* Janus monolayer Pb2STe of SnS type with Pb–S in the top sublayer and Pb–Te in the bottom sublayer, polar input structure, geometry optimized: DFT (LDA) (remark: not checked against measurements) lattice constant along the armchair (AC) axis 4.457 Å, zigzag-direction cell parameter 4.331 Å, thickness measured from the bottom atomic plane to the top atomic plane 2.96 Å, polar displacement of the metal atoms along the armchair direction 0.223 Å, in-plane polarization P_2D 161 pC/m, step in the planar-averaged electrostatic potential, upper vacuum minus lower 0.166 V
* V_O with NH added near the interface of o-Hf0.5Zr0.5O2(100) on a-SiO2, at a depth of 0.3 Å in orthorhombic Hf0.5Zr0.5O2, measured from interface 1: DFT-HSE06 (remark: one site in one model; not checked against measurements) NH binding energy (positive = bound) vs. the free radical, charge state +1 before and after 4.28 eV, NH binding energy (positive = bound) vs. the free radical, charge state 0 before and after 6.24 eV, NH binding energy (positive = bound) vs. the free radical, charge state -1 before and after 5.85 eV, binding energy (positive if bound) relative to a free NH radical (Fermi level at mid-gap of orthorhombic Hf0.5Zr0.5O2) 4.09 eV, binding energy (positive if bound) relative to a free NH radical (Fermi level at the CBM of orthorhombic Hf0.5Zr0.5O2) 5.33 eV
* amorphous indium zinc oxide with an atomic In:Zn ratio of 1:1, O atom (bonded to 2 In and 1 Zn; to 2 In and 2 Zn without the defect; 3.51 Å from the defect) at an O vacancy holding one H (charge +1; as H on metal; the missing O was bonded to 1 In and 3 Zn; nearest metals In at 1.8 Å, Zn at 2.1 Å, Zn at 2.3 Å, Zn at 3.1 Å and Zn at 3.3 Å): DFT-r2SCAN (remark: such values missed their lab check; a learned potential made the glass; includes a lasting rearrangement of the glass) C_Q(¹⁷O) 5.26 MHz, electric field gradient asymmetry parameter 0.56
* Nb3Al (Pm-3n, #223), isolated 1.76 nm thick (100) slab, 13 atomic layers thick, with two Al/Nb-terminated surfaces: PBEsol + non-self-consistent spin-orbit coupling on rescaled r2SCAN geometries (remark: functionals differ widely on its moments) DOS at E_F 1.23 states/(eV atom)